Calculated properties

At the DFT-HSE06 level, Cd(C) in Si2CN4 (Aea2) (remark: a further charge may be stable) shows a lower end of the stable charge-state range of -2 e. At the DFT-r2SCAN level, a Ga atom (bonded to 4 O; 3.70 Å from the defect) at an O vacancy (charge 0; the missing O was bonded to 1 In and 2 Zn; nearest metals Zn at 1.8 Å, In at 1.8 Å, Zn at 1.8 Å, In at 3.4 Å and In at 3.4 Å) in amorphous InGaZnO_x (In/Ga/Zn molar ratio 1/3/2) (remark: such values missed their lab check; a learned potential made the glass) shows a nuclear quadrupole coupling constant C_Q of ⁷¹Ga of 26.6 MHz and an asymmetry parameter η of the electric field gradient tensor of 0.51.